Formula	Symmetry	Theory	Elastic constant C33 [GPa]	Elastic constant C44 [GPa]	Highest zone-centre vibration of the computed cell [cm⁻¹]	Poisson's ratio (Hill average)	Longitudinal speed of sound in a polycrystal [km/s]	Transverse speed of sound in a polycrystal [km/s]	experimental value
ScAlO3	R3c, #161	r²SCAN	260.2	110.5	723.5	0.261	9.165	5.210	ScAlO3 (perovskite, Pnma): longitudinal speed of sound = 10.08 km/s (isotropic aggregate), transverse speed of sound = 5.72 km/s (isotropic aggregate)